Formula; Space group; Case; Theory; Remark; Result
InB3N4; P-43m; -; DFT-PBEsol; -; "frequency of the lowest Γ-point optical mode (negative values denote imaginary frequencies) 271.3 cm-1; average high-frequency dielectric constant 5.660; static refractive index n(0) averaged over directions 2.379; birefringence (n_e − n_o) 0.000"
Cu1 Hf1 Sn1; P6₃mc, no. 186; uniaxial strain ε = +1% along [1-100]; DFT-r2SCAN; -; frequency of the lowest Γ-point optical mode (negative values denote imaginary frequencies) 92.99 cm-1
Fe1 Mn1 S2; P-4m2, no. 115; -; rVV10; doubtful; frequency of the lowest Γ-point optical mode (negative values denote imaginary frequencies) 178.1 cm-1
Al6 Ga1 P7; R3m, no. 160; -; DFT-PBEsol; -; "frequency of the lowest Γ-point optical mode (negative values denote imaginary frequencies) 50.71 cm-1; average high-frequency dielectric constant 8.619; average lattice thermal conductivity at 300 K 44.38 W m⁻¹ K⁻¹; κ_L perpendicular to c at 300 K 51.98 W m⁻¹ K⁻¹; c-axis lattice thermal conductivity at 300 K 29.15 W m⁻¹ K⁻¹; average lattice thermal conductivity of the isotopically pure crystal at 300 K 44.85 W m⁻¹ K⁻¹"
Co1 Fe1 Ni2; P4/mmm, no. 123; (001) plane strained biaxially by -1%; DFT-r2SCAN; -; frequency of the lowest Γ-point optical mode (negative values denote imaginary frequencies) 197.7 cm-1
ordered AlAs₀.₂Sb₀.₈; R3m, no. 160; uniaxial strain ε = +3% along [1-100]; DFT-PBEsol; -; frequency of the lowest Γ-point optical mode (negative values denote imaginary frequencies) 36.83 cm-1
spinel CdIn₂O₄; Fd-3m, no. 227; -; DFT-PBEsol; -; frequency of the lowest Γ-point optical mode (negative values denote imaginary frequencies) 82.32 cm-1
ordered Hg₀.₅Zn₀.₅Te; I-42d, no. 122; 1.5 GPa; N12; -; frequency of the lowest Γ-point optical mode (negative values denote imaginary frequencies) 28.33 cm-1